First-principles data

Task: estimate the r2SCAN+rVV10 result for the reaction O-H* + Ti(NMe2)4 → O-Ti(NMe2)3* + HNMe2 (Ti(NMe2)4 = tetrakis(dimethylamido)titanium) at a full inhibitor layer of acetic acid (bound by AcOH + OH* → C2H3O2* + H2O; 3.4 per nm²) on a-SiO₂ with an OH site density of 4.1 sites/nm² (in-plane cell area 1.45 nm²) (remark: not checked against measurements; one patch of a glass that a learned potential made; the slab has a lower form).
Answer: E(adsorbed products) − E(separated reactants) -0.62 eV and reaction energy from the separated reactants to the separated products -0.48 eV

Task: estimate the RPBE result for Ni-for-Al substitution at the coincidence-site-lattice interface of NiAl(110) with O-terminated α-quartz SiO₂(0001) (1.74 nm² per antisite atom, 15:8 surface unit cells, rotation angle 30°, misfit strains of 2.9% and 0.8% taken up by SiO₂) (remark: not checked against measurements; an idealized interface, with no sites tried inside the SiO2; the partner has distorted).
Answer: energy change on moving the solute from a substitutional site in bulk NiAl to the most stable segregation site -0.26 eV

Task: estimate the optB88-vdW on rev-vdW-DF2 geometries result for an ordered monolayer of the phosphonic acid C6H7O3P (R-PO(OH)2 → RPO3H* + H*, R = phenyl, H* on a surface anion) on alpha-phase Al₂O₃ with a clean exposed (0001) plane (coverage 2.56 molecules nm⁻², 1 per surface cell) (remark: this kind of calculation missed its lab check; such changes were mostly too negative; protons moved, so the layer isn't quite the equation's product; includes a rearrangement of the surface).
Answer: work function change upon coating (vacuum level shift, no band bending) -0.55 eV

Q: What does binary-encounter-Bethe (BEB) theory on Hartree-Fock orbitals with an ωB97M-V threshold give for gaseous FeCl2(CO)4 (name: tetracarbonyldichloroiron) (remark: not checked against measurements; Hartree-Fock's electronic state may differ from DFT's)?
A: The 70 eV total electron ionisation (EI) cross-section is 20.1 Å², the 100 eV total electron ionisation (EI) cross-section is 20.1 Å², the 200 eV total electron ionisation (EI) cross-section is 16.8 Å², the 500 eV total electron ionisation (EI) cross-section is 10.3 Å² and the 1000 eV total electron ionisation (EI) cross-section is 6.42 Å².

Task: estimate the DD-r2SCAN + one-dimensional multiphonon theory with HSE06 coupling result for a Ptᵢ center in β-trisilicon tetranitride (μ_tot(q = +2) = 0 μB, μ_tot(q = +1) = 1 μB) (remark: the spin is unsure; a lower electronic state was found; such values missed their lab check badly, and real capture can be far faster).
Answer: direct nonradiative multiphonon hole capture cross section at T = 300 K, initial charge state +1 1.4e-20 cm²

Task: estimate the transition-state theory on r2SCAN+rVV10 result for the reaction SiH2(NEt2)2 → SiH(NEt2)2* + H* (SiH2(NEt2)2 = bis(diethylamino)silane) at a full inhibitor layer of (dimethylamino)trimethylsilane (bound by SiMe3(NMe2) → SiC5H14N* + ½ H2; 1.9 per nm²) on pristine Ru(0001) (at a gas pressure of 10 Pa, in a 1.57 nm² simulation cell) (remark: not checked against measurements; from a constrained structure, not a true saddle; the inhibitors move aside, over an unknown barrier; the rate leaves out the wait in a deeper state, so may be far too fast; the top may be a constrained point on the way into the layer; with estimated vibrations).
Answer: Ea(from adsorbed state, 250 °C) in the Arrhenius rate law 0.66 eV, log10 of the attempt frequency for reaction from the adsorbed state in s⁻¹ at 250 °C 12.1, log k (base 10, k in s⁻¹) for the surface reaction from the adsorbed state at 250 °C 5.7, log10 kr (reverse reaction, kr in s⁻¹) at 250 °C -6.7 and log10 of the probability of reaction per gas-surface collision at 250 °C -9.0

Task: estimate the r2SCAN+rVV10 result for an (100)-oriented 180° domain boundary in polar orthorhombic Hf₀.₅Zr₀.₅O₂, space group Pca2_1 (with the tetragonal pattern kept and the polar layers in register, cations ordered in planes that alternate along c, at -2% biaxial strain across the polar axis) (remark: not checked against measurements).
Answer: calculated band-gap energy (of a single domain, on the supercell's k-mesh) 4.5 eV, calculated band-gap energy (with the walls, on the supercell's k-mesh) 4.2 eV, valence-band edge shift with respect to the single domain 0.17 eV and conduction band offset relative to a single domain -0.16 eV

Q: What does HSE06 ΔSCF on r2SCAN geometries give for an O atom (of a hydroxyl; neighbours Ga at 1.83 Å (which has 4 O), In at 2.16 Å (6 O); H at 1.004 Å; 1.0 Å from the defect) at interstitial H (charge +1; as a hydroxyl; nearest metals Ga at 2.3 Å, Ga at 2.5 Å, Ga at 2.6 Å, In at 2.7 Å and In at 3.5 Å) in In-Ga-Zn oxide (amorphous, 2:2:1 metal atomic ratio) (remark: a learned potential made the glass; includes a lasting rearrangement of the glass; without the cell's charged background, about 0.2 eV higher per unit of positive charge)?
A: The O 1s XPS binding energy shift vs. the mean over O atoms in the defect-free film is 1.44 eV.

Q: What does r2SCAN-D4/SMD//B3LYP-D4 with 12 explicit outer waters give for [Ba(H₂O)₉]²⁺ + C₂H₃O₂⁻ = [Ba(C₂H₃O₂)(H₂O)₇]⁺ + 2 H₂O (aqueous) (ligand, in any protonation state: acetate) (remark: the same calculation in ωB97M-V/SMD missed its lab check; the method's mean absolute error on like measurements is 1.9 log units)?
A: The base-10 logarithm of the binding constant K at 25 °C is 0.2.

Q: What does HSE06 ΔSCF on r2SCAN geometries give for a P_{Si} center in zinc-blende SiGe (an ordered alloy, charge +1, atom: P with 4 Ge at 2.41 Å, part of the defect) (remark: such values missed their lab check, which had only other elements; metastable, as the same atoms form a lower defect; one k-point can split like atoms by about 0.3 eV)?
A: The P 2p core-level shift with respect to P_Ge in the +1 charge state is -0.28 eV.

Q: What does PBEsol ΔSCF on r2SCAN+rVV10 geometries give for a C atom (in CH3; bonded to 3 H, and to Si of the surface) of reacted AlMe2Cl (split into CH3AlCl (on Co and Si) and CH3 (on Si)) on bare CoSi₂(111) slab whose topmost trilayer is Si–Co–Si (surface coverage 0.91 nm⁻²) (remark: its lab check passed, but had no case like this; other products may be lower)?
A: The binding energy Eb of the carbon 1s level with respect to the Fermi energy after calibration to one experimental line is 283.33 eV.

Q: What does r2SCAN-D4//ωB97X-D3(BJ) give for the gas-phase dissociative electron attachment e⁻ + Sn(vinyl) → Sn + C2H3⁻ (remark: not checked against measurements; an atom's spin-orbit lowering may be too small)?
A: The thermochemical reaction threshold ΔE(0 K) is 2.04 eV.